Calculated properties

We ran r2SCAN on amorphous Zr67Si24La9 oxide (remark: a learned potential made the glass) and found that its static dielectric constant is 18.1.

We ran r2SCAN on amorphous Zn0.39In0.31Zr0.3Ox (remark: a learned potential made the glass) and found that its static dielectric constant is 17.2.

We ran r2SCAN on amorphous As0.39Se0.33Ge0.17Sb0.11 (remark: a learned potential made the glass) and found that its static dielectric constant is 14.8.

We ran r2SCAN on amorphous In0.6Ge0.28Sn0.12Ox (remark: a learned potential made the glass) and found that its static dielectric constant is 14.0.